r2SCAN meta-GGA gives CaMgIn (P63/mmc) a colour CIELAB (L*) of 82, a colour CIELAB (a*) of 1, a colour CIELAB (b*) of 13 and a colour CIELAB (C*) of 13.
r2SCAN meta-GGA predicts that orthorhombic Ta2WMn (Pmma, orthorhombic) has a colour CIELAB (L*) of 80, a colour CIELAB (a*) of -1, a colour CIELAB (b*) of 0.00 and a colour CIELAB (C*) of 1.
r2SCAN meta-GGA gives orthorhombic LaMg5Rh2 (Immm, orthorhombic) a colour CIELAB (L*) of 82, a colour CIELAB (a*) of 2, a colour CIELAB (b*) of 6 and a colour CIELAB (C*) of 6.
r2SCAN meta-GGA gives Y3Au4Ge2Si2 (Immm) a colour CIELAB (L*) of 76, a colour CIELAB (a*) of 0.00, a colour CIELAB (b*) of 1 and a colour CIELAB (C*) of 1.
r2SCAN meta-GGA predicts that monoclinic Y2Ni2Ir (C2/c, monoclinic) has a colour CIELAB (L*) of 80, a colour CIELAB (a*) of -1, a colour CIELAB (b*) of 2 and a colour CIELAB (C*) of 2.
r²SCAN+rVV10 gives orthorhombic niobium triselenide (Cmcm, orthorhombic) a colour CIELAB (L*) of 66, a colour CIELAB (a*) of 7, a colour CIELAB (b*) of 0.00 and a colour CIELAB (C*) of 7.
r2SCAN meta-GGA predicts that tetragonal HfAu4Zn5 (P4/mmm, tetragonal) has a colour CIELAB (L*) of 84, a colour CIELAB (a*) of 2, a colour CIELAB (b*) of 6 and a colour CIELAB (C*) of 6.
r2SCAN meta-GGA gives La2Mg2Ru (C2/c) a colour CIELAB (L*) of 78, a colour CIELAB (a*) of 0.00, a colour CIELAB (b*) of -2 and a colour CIELAB (C*) of 2.